Simulation summary

crystal & space group & experiment & theory & remark & result \\
\hline
PbO & Imm2 & PbO (litharge (tetragonal), P4/nmm): density = 9.3 g/cm³; PbO (phase not stated): cohesive energy = 662 kJ/mol (heats of formation), formation enthalpy = -52.5 kcal/mol (298 K) & r2SCAN+rVV10 & - & energy above hull 109 meV/atom; cohesive energy 4.14 eV/atom; density 9.68 g/cm³; formation energy with spin-orbit coupling -1.045 eV/atom \\
OsOCl3 & P42/mnm & - & hybrid DFT (HSE06) & - & sizes of the largest moments within atomic spheres (Os) 1.02 μB; sizes of the largest moments within atomic spheres (Cl) 0.12 μB \\
RhZr2B6 & Pbam & - & DFT (r2SCAN) & - & reflectance (450 nm) 48 %; reflectance (550 nm) 47 %; reflectance (633 nm) 49 %; reflectance (650 nm) 49 % \\
Al3CuSc2 & R-3m & - & DFT (r2SCAN) & - & shear modulus 72.2 GPa; Young's modulus 175 GPa; Poisson ratio 0.21; density 3.81 g/cm³; hydrostatic bulk modulus 101 GPa; universal anisotropy index 0.04 \\
InPt3Sr2Si4 & P-4m2 & - & DFT (r2SCAN) & metallic, and in good metals electrons carry most of the heat & bulk over shear modulus 2.46; longitudinal sound speed 4.54 km/s; transverse sound speed 2.33 km/s; mean sound speed 2.61 km/s; Debye temperature 290 K; minimum lattice thermal conductivity 0.71 W/(m K) \\
PuIClF & R3m & - & hybrid DFT (HSE06) & - & calculated band gap 2.7 eV \\
C3H4BrN3O3Pb & Pna21 & - & r2SCAN+rVV10 & - & elastic constant (C11) 40.5 GPa; elastic constant (C12) 21.9 GPa; elastic constant (C13) 28.2 GPa; elastic constant (C22) 24.3 GPa; elastic constant (C23) 19.4 GPa; elastic constant (C33) 49.3 GPa \\
V2KAsO8 & C2/m & - & r2SCAN shifted to the HSE06 gap & - & refractive index at long wavelengths 1.90; electronic permittivity 3.59; refractive index at 589 nm 1.94; birefringence at long wavelengths 0.099; birefringence at 589 nm 0.103; Abbe number 25 \\
ZrPt5 & Cmmm & - & DFT (r2SCAN) & - & reflectance (450 nm) 56 %; reflectance (550 nm) 58 %; reflectance (633 nm) 57 %; reflectance (650 nm) 57 % \\
Sr2Pt3AuGe4 & P-4m2 & - & DFT (r2SCAN) & - & energy of formation -0.8 eV/atom \\
WTe3 & P21/c & - & hybrid DFT (HSE06) & - & calculated band gap 0.2 eV \\
Al3Pt4Y & R-3m & - & DFT (r2SCAN) & - & plasma frequency 5.05 eV; rms Fermi velocity 8.69 ×10⁵ m/s; resistivity times mean free path 17.3 ×10⁻¹⁶ Ω m²; lowest plasma frequency 3.64 eV; highest plasma frequency 5.63 eV; resistivity times mean free path along best axis 13.8 ×10⁻¹⁶ Ω m² \\
Mn3V2Nb & P4/mmm & - & DFT (r2SCAN) & - & field gradient Vzz (Nb) -3.16 ×10²¹ V/m²; field gradient's asymmetry (Nb) 0.00; quadrupole coupling size (Nb) 24.4 MHz; highest NQR line (Nb) 4.07 MHz; field gradient Vzz (V) 0.98 ×10²¹ V/m²; field gradient's asymmetry (V) 0.00 \\
Au4GeBi & F-43m & - & DFT (r2SCAN) & - & plasma frequency 4.40 eV; rms Fermi velocity 6.40 ×10⁵ m/s; resistivity times mean free path 16.8 ×10⁻¹⁶ Ω m² \\
CuAlS2O8 & C2/m & - & DFT (r2SCAN) & - & energy of formation -1.7 eV/atom \\
Ni2Hf4AsP & Pm & - & DFT (r2SCAN) & - & nearest neighbours (Ni–P) 2.30 Å; nearest neighbours (Ni–As) 2.38 Å; nearest neighbours (Hf–Ni) 2.63 Å; nearest neighbours (Hf–P) 2.68 Å \\